An O atom (bonded to 3 Ga; to 2 Ga and 1 Zn without the defect; 1.89 Å from the defect) at an O vacancy (charge +2; the missing O was bonded to 1 In and 2 Ga; nearest metals Ga at 1.9 Å, Ga at 2.0 Å, In at 2.6 Å, In at 3.0 Å and Zn at 3.5 Å) in amorphous InGaZnO4 of low density (5.24 g/cm³) was studied in r2SCAN (remark: such values missed their lab check; a learned potential made the glass), where its ¹⁷O C_Q equals 5.58 MHz and its EFG asymmetry parameter η equals 0.28.